Calculated properties

compound  space group  system  functional  result
Co2PdPt5  I4/mmm  +2.4% uniaxial strain along [001]  PBEsol  lowest optical phonon at the zone centre (negative if imaginary) 56.24 cm⁻¹
MgSc2CSb  P4/mmm, No. 123  -  SevenNet-0 (machine-learned potential)  bulk modulus 92 GPa